With the study of adsorption in HSE06+D4 (starting from r²SCAN's structures), we obtain for a (001)-oriented Pt8PTe7 surface (Cm, No. 8) a H adsorption energy (HSE06+D4) of -0.32 eV. With the study of adsorption in HSE06+D4 (starting from r²SCAN+rVV10's structures), we obtain for a (001)-oriented Rh5AgIn6 surface (Pmmm, No. 47) a H adsorption energy (HSE06+D4) of -0.58 eV. Calculations on a (110)-oriented zincblende gallium nitride surface (slab: large) with the study of adsorption in HSE06+D4 (starting from r²SCAN's structures) (remark: at this coverage) yield a H adsorption energy (HSE06+D4) of -0.34 eV. Calculations on a (110)-oriented Zr15WN16 surface (Cmmm, No. 65) with the study of adsorption in HSE06+D4 (starting from r²SCAN's structures) yield a H adsorption energy (HSE06+D4) of -1.03 eV, a N adsorption energy (HSE06+D4) of -0.71 eV and a ΔE_H* − ΔE_N* at the HSE06-D4 level of -0.32 eV. Calculations on a (01-12)-oriented PrCuGeH surface (P-3m1, No. 164) with the study of adsorption in HSE06+D4 (starting from r²SCAN's structures) yield a H adsorption energy (HSE06+D4) of -0.51 eV, a S adsorption energy (HSE06+D4) of -1.93 eV and a ΔE_H* − ΔE_S* at the HSE06-D4 level of 1.42 eV. With the study of adsorption in HSE06+D4 (starting from r²SCAN's structures), we obtain for the (100) surface of YAg2Sn5Te8 (I4/mmm) a H adsorption energy (HSE06+D4) of -0.19 eV, a CO adsorption energy (HSE06+D4) of -0.40 eV and a HSE06+D4 adsorption energy difference ΔE_H* − ΔE_CO* of 0.20 eV. With the study of adsorption in HSE06+D4 (starting from r²SCAN's structures), we obtain for a (001)-oriented Ti3Al5 surface (C2/m, No. 12) a H adsorption energy (HSE06+D4) of -0.56 eV, a N adsorption energy (HSE06+D4) of -1.57 eV and a ΔE_H* − ΔE_N* at the HSE06-D4 level of 1.00 eV. With the study of adsorption in HSE06+D4 (starting from r²SCAN's structures), we obtain for the (110) surface of B2 RhGa (Pm-3m) a H adsorption energy (HSE06+D4) of -0.39 eV. Calculations on a (001)-oriented Hf2NiGe2PS surface (P4/nmm, No. 129) with the study of adsorption in HSE06+D4 (starting from r²SCAN's structures) yield a H adsorption energy (HSE06+D4) of 0.55 eV, a CO adsorption energy (HSE06+D4) of -0.70 eV and a HSE06+D4 adsorption energy difference ΔE_H* − ΔE_CO* of 1.25 eV. Calculations on the (010) surface of SiC (Aem2) (slab: large) with the study of adsorption in HSE06+D4 (starting from r²SCAN's structures) yield a H adsorption energy (HSE06+D4) of -0.74 eV. With the study of adsorption in HSE06+D4 (starting from r²SCAN's structures), we obtain for a (101)-oriented Li2BaSrGa2N4 surface (P2_1, No. 4) (slab: large) (remark: at this coverage) a H adsorption energy (HSE06+D4) of -0.99 eV. With the study of adsorption in HSE06+D4 (starting from r²SCAN's structures), we obtain for the (100) surface of ZnNb4S8 (F-43m) a H adsorption energy (HSE06+D4) of -0.27 eV.